MoV<sub>5</sub>W<sub>2</sub> (space group I4/mmm) by r²SCAN -> 11 component of the elastic stiffness tensor in Voigt notation 277 GPa, 12 component of the elastic stiffness tensor in Voigt notation 214 GPa, 13 component of the elastic stiffness tensor in Voigt notation 160 GPa, 33 component of the elastic stiffness tensor in Voigt notation 325 GPa, 44 component of the elastic stiffness tensor in Voigt notation 31.6 GPa, 66 component of the elastic stiffness tensor in Voigt notation 86.9 GPa
MnPd<sub>2</sub>Pt (space group P4/mmm) by r²SCAN -> heat of formation -0.42 eV atom⁻¹
CaInLa<sub>2</sub>N (space group P4/mmm) by r2SCAN+rVV10 -> La 5d PDOS per atom integrated over occupied states 1.9, DOS-weighted average of E − E<sub>F</sub> over occupied La 5d states -1.74 eV, La 4f PDOS per atom integrated over occupied states 0.2, DOS-weighted average of E − E<sub>F</sub> over occupied La 4f states -1.74 eV, In 5s PDOS per atom integrated over occupied states 1.3, DOS-weighted average of E − E<sub>F</sub> over occupied In 5s states -4.98 eV
Ba5Ga2Se8 (space group Cmce) by r2SCAN+rVV10 -> Ba 5p PDOS per atom integrated over occupied states 6.0, centre of gravity of the occupied Ba 5p states with respect to the top of the valence band -12.46 eV, Ga 4s PDOS per atom integrated over occupied states 1.0, centre of gravity of the occupied Ga 4s states with respect to the top of the valence band -7.07 eV, Ga 4p PDOS per atom integrated over occupied states 1.9, Se 4p PDOS per atom integrated over occupied states 5.1